Computed values

Compound & Symmetry & Case & Theory & Remark & Lattice strain perpendicular to the (001) planes [%] \\
\hline
Mn$_{4}$FePtNi$_{4}$ & #99 & (001)-plane biaxial strain: +0.8% & PBEsol & - & -1.395 \\
Cr$_{8}$Co & #139 & (001)-plane biaxial strain: +4.5% & r2SCAN & doubtful & -1.758 \\
Ga5N4P & I-4m2 & +1% biaxial strain in the (001) plane & r2SCAN & - & -1.173 \\
Ba$_{3}$Ga$_{4}$Ge$_{2}$ & #12 & (001)-plane biaxial strain: -1.5% & r2SCAN & - & 0.715 \\
Pt$_{3}$HgIn$_{2}$ & #123 & (001)-plane biaxial strain: +3% & r2SCAN & - & -5.291 \\
Cr3Rh4 & I4/mmm & +3% biaxial strain in the (001) plane & r2SCAN & - & -3.077 \\
Pd$_{2}$Cu$_{2}$Sn & #12 & (001)-plane biaxial strain: +3% & r2SCAN & - & -4.581 \\
TaNb$_{6}$ & #139 & (001)-plane biaxial strain: +1.6% & r2SCAN & - & -1.819 \\
CoPt$_{6}$In & #123 & (001)-plane biaxial strain: +1% & PBEsol & not the ground state & -1.329 \\
HfZrO4 & P-4m2 & +1.2% biaxial strain in the (001) plane & PBEsol & - & -0.471 \\
BaCo$_{6}$As$_{2}$ & #123 & (001)-plane biaxial strain: +1.6% & PBEsol & - & -2.244 \\
Ti$_{6}$ZnSn & #123 & (001)-plane biaxial strain: -0.75% & r2SCAN & - & 0.784 \\
ordered Mg$_{0.5}$Cd$_{0.25}$Zn$_{0.25}$Te & #121 & (001)-plane biaxial strain: -2% & HSE06 & - & 2.477 \\
VCo$_{6}$Ge & #123 & (001)-plane biaxial strain: -1% & PBEsol & - & 1.401 \\
PbFCl-type lanthanum fluorosulfide & - & (001)-plane biaxial strain: -0.5% & PBEsol & - & 0.524 \\
Al$_{3}$Mo$_{2}$Cu & #123 & (001)-plane biaxial strain: -2% & r2SCAN & - & 1.532 \\